DFT results

Formula; Space group; Case; Theory; Result
monoclinic IrO24Ti11; #5; -; r2SCAN+U; energy of formation -3.07 eV/atom
KSnIBr2; Pnma; -; r²SCAN; net moment 0.00 μB/atom
rhombohedral Al3Hf2Mo; #166; -; r²SCAN; "shear modulus 100 GPa; Young's modulus 245 GPa"
B2 FeTi(210) surface; -; spin polarisation off; r²SCAN; work function 3.95 eV